monoclinic Al₃GaSc₂N₆ in Cm (+0.5% axial strain in the [100] direction) was studied in PBEsol, where its lattice parameter along the a axis equals 13.27 Å, its lattice parameter b equals 2.992 Å, its cell length c equals 5.940 Å, its mass density equals 4.700 g cm⁻³, its average nearest-neighbour interatomic distance equals 2.065 Å and its minimum distance from Sc to its nearest neighbors equals 2.133 Å.

Within optB86b-vdW, delta-HAlO₂ in Pmn2₁ is found to have a theoretical E_g of 6.11 eV.